1. amorphous oxide with a metal composition of In:Ga:Zn = 2:1:2, O atom (neighbours Zn at 1.97 Å (which has 4 O), Ga at 2.02 Å (5 O), In at 2.13 Å (5 O), In at 2.17 Å (4 O); 3.69 Å from the defect) at an O vacancy (charge +1; the missing O was bonded to 2 In and 2 Zn; nearest metals In at 2.3 Å, In at 2.3 Å, Zn at 2.7 Å, Zn at 3.1 Å and In at 3.7 Å): LAK on r2SCAN geometries (remark: a learned potential made the glass; it may ionize in a larger cell; this form is never the stable one in HSE06) net s spin on the atom (in its PAW sphere) 0.005 electrons, net p spin on the atom (in its PAW sphere) 0.031 electrons
2. low-density amorphous InGaZnO4 (5.53 g/cm³), Ga atom (neighbours O at 1.84, 1.85 and 1.86 Å; nearest metal Zn at 3.15 Å; 1.89 Å from the defect) with the most spin in its sphere at an O vacancy (charge +1; the missing O was bonded to 2 In and 1 Ga; nearest metals Ga at 1.9 Å, In at 1.9 Å, In at 2.5 Å, Zn at 3.2 Å and In at 3.5 Å): r2SCAN meta-GGA (remark: a learned potential made the glass; this form is never the stable one in HSE06) net s spin on the atom (in its PAW sphere) 0.053 electrons, net p spin on the atom (in its PAW sphere) 0.070 electrons, net d spin on the atom (in its PAW sphere) 0.014 electrons